| formula | space group | functional | result |
|---|---|---|---|
| HfLa₂Se₅ | No. 62 | r²SCAN+rVV10 | heat of formation -2.08 eV per atom |
| AgBBa₂Se₄ | No. 70 | HSE06 hybrid DFT | calculated E_g^dir 2.83 eV |
| Br₆HgRa₂ | No. 225 | r²SCAN+rVV10 | magnetic moment per atom 0.00 Bohr magnetons per atom |
| Br₂CdSeSn | No. 63 | r2SCAN meta-GGA | clamped-ion permittivity ε_∞ computed with the r2SCAN functional 6.08 |